Calculated properties

| Formula | Space group | System | Method | Remark | Result |
|---|---|---|---|---|---|
| BaB2ZrO6 | R-3 | - | r²SCAN | doubtful | unit-cell parameter c 16.95 Å |
| yttrium scandium indium nitride YSc3In2N6 | P3m1 | +1.5% isotropic strain within the (10-10) plane | HSE | - | unit-cell parameter c 16.11 Å; D_calc 5.956 g/cc; ⟨d_NN⟩ 2.283 Å; shortest Y–neighbor distance in the first coordination shell 2.355 Å; maximum first-shell Y–neighbour separation r_max 2.392 Å; relative change in the (10-10) interplanar spacing -0.798 % |
| Mg6SeTe5 | R3 | +1% biaxial strain in the (10-10) plane | HSE | - | unit-cell parameter c 22.23 Å; D_calc 3.646 g/cc; ⟨d_NN⟩ 2.718 Å; shortest Te–neighbor distance in the first coordination shell 2.779 Å; maximum first-shell Te–neighbour separation r_max 2.827 Å; relative change in the (10-10) interplanar spacing -0.949 % |
| yttrium gallium nitride YGaN2 | P-4m2 | [100] axis strained uniaxially by +0.5% | r²SCAN | - | unit-cell parameter c 4.838 Å; D_calc 5.280 g/cc; ⟨d_NN⟩ 2.074 Å; shortest Ga–neighbor distance in the first coordination shell 2.022 Å; maximum first-shell Ga–neighbour separation r_max 2.027 Å; ⟨ε_⊥⟩ -0.166 % |